Simulation summary

amorphous SiO2 of low density, one N2 molecule, at one cell's lowest site, centred 3.26 Å from the nearest atom of the undisturbed glass, closest contact N to O 3.26 Å, at rest
functional: r2SCAN+rVV10
remark: the glass is a bond-switching model
harmonic wavenumber of the guest with the glass held still (highest mode): 2500 cm-1
harmonic wavenumber of the guest with the glass held still (2nd highest mode): 90 cm-1
harmonic wavenumber of the guest with the glass held still (3rd highest mode): 70 cm-1
harmonic wavenumber of the guest with the glass held still (4th highest mode): 60 cm-1
harmonic wavenumber of the guest with the glass held still (5th highest mode): 50 cm-1
harmonic wavenumber of the guest with the glass held still (6th highest mode): 40 cm-1